compound; space group; theory; remark; excess enthalpy over a mechanical mixture of I222 KTlCdSiS4 and I222 KRbCdSiS4 [meV/atom]
Cd2 K2 Rb1 S8 Si2 Tl1; P222; WC; doubtful: it includes the strain energy of another functional's geometry; 1.259